Q: What does DD-PBE0 on r2SCAN geometries give for an excess Co atom in non-crystalline Y₂Si₂O₇ (total charge +3, EF halfway between the band edges, sample mean over cells with the metal at each cell's lowest-energy site) (remark: not checked against measurements; a learned potential made the glass)?
A: The solution energy relative to an isolated Co atom is -1.32 eV.